* L12 Al3Lu(111) under a thin melt-quenched SiO2 layer, layer of 40 atoms per nm², mean of 2 samples, 120 Å² surface cell: LAK + Boltzmann transport (remark: the same calculation in r2SCAN missed its lab check on pure metals; a learned potential made the layer) drift-momentum loss fraction 1 − p on electron scattering (specular = 0) 0.828, slope of film resistivity versus inverse thickness per surface, thick-film limit 18.31 μΩ cm nm